Calculated properties

GeSSe, 2D form, with the lattice vectors of SnSSe by DFT (PBE) => average nearest-neighbor distance 2.563 angstrom, thickness d from the bottommost to the topmost atom 2.950 angstrom, average Ge-site bond length (6 nearest neighbors) 2.585 angstrom
TiScO₃ [R3c, rhombohedral], with the lattice vectors of TiInO₃ by DFT-LDA => average nearest-neighbor distance 2.027 angstrom, average Sc-site bond length (6 nearest neighbors) 2.157 angstrom
WMoCo₂Al₄ [Pmm2, orthorhombic], (001) in-plane biaxial strain of +1%, no out-of-plane cell relaxation by DFT (PBE) (remark: not the ground state) => average nearest-neighbor distance 2.604 angstrom, d_min(Co–first shell) 2.570 angstrom, d_max from Co to its first coordination shell 2.952 angstrom
In5Sb4Bi [R3m], +2.4% biaxial strain in the (0001) plane, other dimensions held by DFT (PBEsol) => average nearest-neighbor distance 2.864 angstrom, d_min(In–first shell) 2.853 angstrom, d_max from In to its first coordination shell 2.930 angstrom
CoAs2 [P21/c], +4.5% shear strain between [010] and [001] by DFT (PBEsol) => average nearest-neighbor distance 2.304 angstrom, d_min(As–first shell) 2.267 angstrom, d_max from As to its first coordination shell 2.500 angstrom
D022 titanium trialuminide, (001) in-plane biaxial strain of +3%, no out-of-plane cell relaxation by DFT (PBEsol) => average nearest-neighbor distance 2.783 angstrom, d_min(Al–first shell) 2.783 angstrom, d_max from Al to its first coordination shell 2.906 angstrom
SnGeBi4Se8, sheet, -1.2% biaxial strain in its plane by r2SCAN meta-GGA => average nearest-neighbor distance 2.815 angstrom, thickness d from the bottommost to the topmost atom 11.16 angstrom, d_min(Bi–first shell) 2.833 angstrom, d_max from Bi to its first coordination shell 3.079 angstrom
Sn2Si4C5Ge [Pm], +1% uniaxial strain along [100], other dimensions held by DFT (PBE) => average nearest-neighbor distance 1.980 angstrom, d_min(C–first shell) 1.885 angstrom, d_max from C to its first coordination shell 2.239 angstrom
titanium monosilicide (TiSi) [R3̄m, rhombohedral], with the lattice vectors of TiAl by DFT (PBE) => average nearest-neighbor distance 2.867 angstrom, average Si-site bond length (12 nearest neighbors) 2.875 angstrom
HfTiO4 [C2/m], +4.5% shear strain between [010] and [001] by DFT (PBE) (remark: doubtful: the cells may differ in a second way, such as a distortion that only some of them made, so their differences needn't come from the stated change) => average nearest-neighbor distance 1.958 angstrom, d_min(Ti–first shell) 1.888 angstrom, d_max from Ti to its first coordination shell 2.178 angstrom
Sn2GeSi3N8 [Pm], +2.25% biaxial strain in the (001) plane, other dimensions held by DFT (PBEsol) => average nearest-neighbor distance 1.815 angstrom, d_min(Ge–first shell) 1.818 angstrom, d_max from Ge to its first coordination shell 1.840 angstrom
MgZn2O3 [Cm], +2.4% uniaxial strain along [100], other dimensions held by DFT (PBE) => average nearest-neighbor distance 2.007 angstrom, d_min(Mg–first shell) 1.991 angstrom, d_max from Mg to its first coordination shell 2.017 angstrom
MgZnO₂ [P4̄m2, tetragonal], (110) in-plane biaxial strain of -2.4%, no out-of-plane cell relaxation by DFT (PBE) => average nearest-neighbor distance 1.960 angstrom, d_min(Zn–first shell) 1.976 angstrom, d_max from Zn to its first coordination shell 1.976 angstrom
Cu₂InScO₄ [P3̄m1, trigonal], with the lattice vectors of Cu₂InAlO₄ by DFT (PBE) => average nearest-neighbor distance 1.889 angstrom, average Sc-site bond length (6 nearest neighbors) 2.077 angstrom
GaAl₃B₂As₆ [Cm, monoclinic], (001) in-plane biaxial strain of -1.5%, no out-of-plane cell relaxation by DFT (PBE) => average nearest-neighbor distance 2.241 angstrom, d_min(Al–first shell) 2.393 angstrom, d_max from Al to its first coordination shell 2.514 angstrom
InAlSb₂ [R3m, rhombohedral], +2.25% shear, axes [112̄0] and [0001] by DFT (PBE) => average nearest-neighbor distance 2.736 angstrom, d_min(Al–first shell) 2.692 angstrom, d_max from Al to its first coordination shell 2.758 angstrom
WSeTe, 2D form, ε_biax = +2.4% in plane by r2SCAN meta-GGA => average nearest-neighbor distance 2.625 angstrom, thickness d from the bottommost to the topmost atom 3.401 angstrom, d_min(Se–first shell) 2.574 angstrom, d_max from Se to its first coordination shell 2.574 angstrom
HfTiSi₄ [Amm2, orthorhombic], (010) in-plane biaxial strain of -1.5%, no out-of-plane cell relaxation by DFT (PBE) => average nearest-neighbor distance 2.517 angstrom, d_min(Si–first shell) 2.392 angstrom, d_max from Si to its first coordination shell 2.778 angstrom
Sc₃B₅N₈ [Pmm2, orthorhombic], with the lattice vectors of Al₃B₅N₈ by rev-vdW-DF2 => average nearest-neighbor distance 1.499 angstrom, average Sc-site bond length (3 nearest neighbors) 1.841 angstrom
SrCaTi₂O₆ [Cmcm, orthorhombic], (001) in-plane biaxial strain of +2%, no out-of-plane cell relaxation by DFT (PBE) => average nearest-neighbor distance 2.109 angstrom, d_min(O–first shell) 1.979 angstrom, d_max from O to its first coordination shell 2.021 angstrom
Nb₄AsP₃ [Cm, monoclinic], (001) in-plane biaxial strain of +3%, no out-of-plane cell relaxation by DFT-LDA => average nearest-neighbor distance 2.562 angstrom, d_min(P–first shell) 2.552 angstrom, d_max from P to its first coordination shell 2.586 angstrom
MgCd2ZnO4 [Pm], +3% uniaxial strain along [001], other dimensions held by DFT (PBEsol) => average nearest-neighbor distance 2.049 angstrom, d_min(Mg–first shell) 1.989 angstrom, d_max from Mg to its first coordination shell 2.016 angstrom
Ge₃Si [P4̄m2, tetragonal], (100) in-plane biaxial strain of -3%, no out-of-plane cell relaxation by DFT (PBEsol) => average nearest-neighbor distance 2.371 angstrom, d_min(Si–first shell) 2.357 angstrom, d_max from Si to its first coordination shell 2.377 angstrom
AlGa₄ [P4/nbm, tetragonal], with the lattice vectors of InGa₄ by DFT (PBEsol) => average nearest-neighbor distance 2.738 angstrom
GeSiAs2Cl2 [C2], +2.25% biaxial strain in the (001) plane, other dimensions held by PBE+D3(BJ) => average nearest-neighbor distance 2.180 angstrom, d_min(Cl–first shell) 2.092 angstrom, d_max from Cl to its first coordination shell 2.092 angstrom
hexagonal lanthanum oxysulfide [P3̄m1, trigonal], ε = +2.4% along [0001], all other strain components zero by DFT (PBEsol) => average nearest-neighbor distance 2.535 angstrom, d_min(La–first shell) 2.407 angstrom, d_max from La to its first coordination shell 2.434 angstrom
SnBi₂Te₄, 2D form by DFT (PBEsol) => average nearest-neighbor distance 3.073 angstrom, thickness d from the bottommost to the topmost atom 11.16 angstrom, a 4.362 angstrom, average Sn-site bond length (6 nearest neighbors) 3.120 angstrom
LaAg₂In [Fm3̄m, cubic], (110) in-plane biaxial strain of +3%, no out-of-plane cell relaxation by r2SCAN meta-GGA => average nearest-neighbor distance 3.134 angstrom, d_min(In–first shell) 3.119 angstrom, d_max from In to its first coordination shell 3.242 angstrom
SnAsSe3, sheet, +2.4% uniaxial strain in its plane, at right angles to a shortest lattice vector by DFT (PBEsol) => average nearest-neighbor distance 2.479 angstrom, thickness d from the bottommost to the topmost atom 3.588 angstrom, d_min(Se–first shell) 2.373 angstrom, d_max from Se to its first coordination shell 2.395 angstrom, resulting in-plane strain in the transverse direction -1.701 %
HfTaNbN₃ [Cm, monoclinic], +3.38% shear, axes [001] and [010] by DFT (PBE) => average nearest-neighbor distance 2.195 angstrom, d_min(Hf–first shell) 2.201 angstrom, d_max from Hf to its first coordination shell 2.279 angstrom
Sn₂SiGeO₈ [Pmmm, orthorhombic], (001) in-plane biaxial strain of +1%, no out-of-plane cell relaxation by DFT (PBEsol) => average nearest-neighbor distance 1.920 angstrom, d_min(Sn–first shell) 1.981 angstrom, d_max from Sn to its first coordination shell 2.074 angstrom
LuV [R3̄m, rhombohedral], with the lattice vectors of ScV by DFT (PBEsol) (remark: doubtful) => average nearest-neighbor distance 2.897 angstrom, average Lu-site bond length (12 nearest neighbors) 2.901 angstrom